Task: estimate the DD-r2SCAN result for the C-vacancy pair (CO–VO) in monoclinic hafnium(IV) oxide [#14] (4-fold Hf-coordinated O site (mean distance 2.20 Å) and 3-fold Hf-coordinated O site (mean distance 2.08 Å), total magnetic moment 0 μB for q = +2 and 1 μB for q = +1, metastable configuration for q = +1) (remark: it has rearranged away from the named sites; one charge is never the lowest (negative U); one vibration describes it poorly; the host also self-traps holes; such values missed their lab check).
Answer: emission linewidth at 0 K for hole capture by the +1 charge state 0.49 eV